{"formula": "tetragonal Mn-Co-Pt compound MnCoPt6", "sg": "P4/mmm", "case": "Cu substituting for Co, 1 out of 4", "xc": "PBEsol", "remark": "not the ground state", "density of states N(E) averaged over approximately EF ± 0.4 eV [states/eV per atom]": 1.071, "spin polarization near the Fermi level [%]": -13.89, "net spin magnetization integrated over the cell [μ_B]": 25.73, "maximum atom-resolved spin moment [μ_B]": 3.742}